1. amorphous InGaZnO_x (In/Ga/Zn molar ratio 2/3/1), Ga atom (bonded to 4 O; 3.71 Å from the defect) at interstitial H (charge -1; as H on metal; nearest metals Ga at 1.8 Å, In at 2.0 Å, Ga at 2.8 Å, Ga at 3.0 Å and Ga at 3.2 Å): r2SCAN meta-GGA (remark: not checked against measurements; a learned potential made the glass; usually not the lowest form at this charge; without the cell's charged background, about 0.2 eV higher per unit of positive charge; with the core hole its sign may differ) initial-state Ga 1s binding-energy shift (relative to its element's mean in the defect-free film) -0.56 eV, initial-state Ga 1s binding-energy shift (relative to the same atom without the defect) 0.01 eV
2. monoclinic zirconium dioxide, antimony substituting for zirconium (SbZr), charge +1, no free-carrier scattering, averaged over directions: HSE06 (partly with r2SCAN force constants) + T-matrix and Boltzmann transport (remark: the same calculation in r2SCAN missed its lab check on dopants that give free carriers; the defect's scattering is probably a little low; the host's anharmonic force constants fit less well than usual) lattice thermal conductivity at 300 K (1e17 defects/cm³) 11.1 W/(m K), lattice thermal conductivity at 300 K (1e18 defects/cm³) 11.1 W/(m K), lattice thermal conductivity at 300 K (1e19 defects/cm³) 10.8 W/(m K), lattice thermal conductivity at 300 K (1e20 defects/cm³) 9.17 W/(m K), lattice thermal conductivity at 300 K (1e21 defects/cm³) 5.26 W/(m K)
3. amorphous InGaZnO4 of low density (5.53 g/cm³), O atom (bonded to 1 In and 3 Zn; 2.92 Å from the defect) at an O vacancy (charge +2; the missing O was bonded to 1 In, 1 Ga and 1 Zn; nearest metals Zn at 2.4 Å, In at 2.5 Å, Ga at 2.7 Å, Zn at 3.0 Å and In at 3.2 Å): HSE06 on r2SCAN geometries (remark: such values missed their lab check; a learned potential made the glass) quadrupole coupling C_Q of ¹⁷O 2.93 MHz
4. surface dissociation step CH2CCCHCHCH* + * → CH2CCCHCHC* + H* on Al/Ir-terminated IrAl(110): RPBE//rev-vdW-DF2 activation barrier from the adsorbed reactant 0.83 eV
5. an O vacancy near the interface of monoclinic ZrO2(001) on amorphous SiO2, 0.6 Å into the amorphous SiO2 from interface 1, at a site bonded to 1 Si + 1 Zr: HSE06 hybrid DFT (remark: one site in one model; this method missed its lab check) effective correlation energy U (charge +1) -0.51 eV, effective correlation energy U (charge 0) 1.03 eV, effective correlation energy U (charge -1) 0.63 eV
6. gaseous Fe(OH)(Me-amd), name: (N,N'-dimethylacetamidinato)(hydroxo)iron: binary-encounter-Bethe (BEB) theory on Hartree-Fock orbitals with an ωB97M-V threshold (remark: not checked against measurements; Hartree-Fock's electronic state may differ from DFT's) electron-impact ionization rate coefficient (Maxwellian electrons, kT = 2 eV) 7e-16 m³/s, electron-impact ionization rate coefficient (Maxwellian electrons, kT = 3 eV) 4.2e-15 m³/s, electron-impact ionization rate coefficient (Maxwellian electrons, kT = 5 eV) 2.4e-14 m³/s, electron-impact ionization rate coefficient (Maxwellian electrons, kT = 10 eV) 1.2e-13 m³/s
7. reaction Ti(N(CH3)2)3(Cp)* → Ti(N(CH3)2)2(Cp)* + N(CH3)2* on Si-terminated C49-TiSi2(021) (axes a < c < b): harmonic transition-state theory on rev-vdW-DF2 (remark: this method missed its lab check on barriers) log10 of the forward rate constant in s⁻¹ (200 °C) 3.8, log10 of the forward rate constant in s⁻¹ (300 °C) 5.0, log10 of the forward rate constant in s⁻¹ (400 °C) 5.8, log10 of the backward rate constant in s⁻¹ (300 °C, per site at unit coverages) -7.0, log10 of the reaction probability per collision from the gas (300 °C) -5.8
8. vanadium disilicide [P6_222, #180], isolated [2-1-10] wire in vacuum, 0.46 nm in diameter,, 6 atoms per repeat, as V2Si4, 300 K, current along the wire: PBEsol on rescaled r2SCAN geometries (remark: not checked against measurements; its moments gain little, and may vanish with more k-points; gapped, so only thermal carriers conduct and the value is very unsure) ballistic conductance 0.0904 G₀, ballistic conductance per cross-sectional area 0.0424 ×10¹⁵ S/m², ratio to the bulk's ballistic conductance per area 0.0986, ratio to the bulk's conductivity (at the same constant relaxation time) 0.0800
9. Si(100)-2×1:Cl, with a single Cl on every dimer atom, reaction SiHCl3 → SiHCl2* + Cl* (opening one of the surface's Si-Si bonds), 1.18 nm² cell: r2SCAN+rVV10 (remark: this method missed its lab check on barriers; a higher saddle may lie on the way; an unconfirmed saddle) activation barrier (from the adsorbed state) 3.31 eV, transition-state energy (relative to the separated reactants) 3.04 eV
10. W(110) (clean surface), ordered monolayer of the phosphonic acid C8H19O3P (R-PO(OH)2 → RPO3* + H2, R = octyl), 4.72 molecules per nm², 1 per cell: rev-vdW-DF2 (remark: this kind of calculation missed its lab check) monolayer thickness (from the uncoated surface's top atom to the molecules', not counting H) 11.5 Å
11. single Mo adatom on the Mo_0.75Mg_0.25 surface alloy on Mo(110) (alloyed in the top layer only): r2SCAN+rVV10 (remark: this method missed its lab check on metal adatoms; the added element's arrangement is assumed) adsorption energy from the free atom (negative if bound) -4.949 eV
12. ruthenium [P6_3/mmc, #194], O interstitial at the (10-12) coherent twin boundary: PBEsol on r2SCAN geometries (remark: not checked against measurements; may be too low, as whole planes slid) segregation energy (on the lowest site in the fault, negative if bound) -1.269 eV
13. the intermediate in the aqueous cleavage of the Ti-N bond of Ti(OOH)(OH)2-NHTi(OH)3 (a cluster model of titanium nitride in peroxide) by HCl, 3 further explicit waters, etchant at 1 mol/L, its parts already together, a path on which the metal first binds the new group; at this point: with the bond whole and a new group other than water on the metal: B3LYP-D4/C-PCM Ti-N distance (bond to the leaving group) 2.129 Å, Ti-Cl distance (new bond) 2.385 Å, angle between the new bond and the bond to the leaving group 89 degrees
14. HfO2(001) (monoclinic phase, bare surface), etch step (*F)3(*O)2(*OH)HfF → the surface without it + HfF4(g) (HfF4 leaving; once the site has reacted with 4 HF), 1.06 nm² cell: r2SCAN+rVV10 (remark: not checked against measurements; it's only for a move to another site; the saddle may be that of another motion; the surface is metastable, as it has a lower form) activation barrier 1.96 eV, reverse barrier (from the adsorbed products) 0.96 eV, overall barrier (largest rise from any state to a later one, desorption included) 3.83 eV
15. InF3 bulk phase [R-3c], etch reaction InF3(s) + 2 CO(g) → InF3(CO)2(g): ωB97M-V//r2SCAN+rVV10 (remark: only r2SCAN+rVV10 has a lab check's verdict) overall reaction energy per atom removed 2.62 eV
16. electron-impact fragmentation of IrH2F2 gas into the cation IrH2F⁺ and the atomic anion F⁻: r2SCAN-D4//ωB97X-D3(BJ) (remark: not checked against measurements) thermochemical threshold energy at 0 K 10.46 eV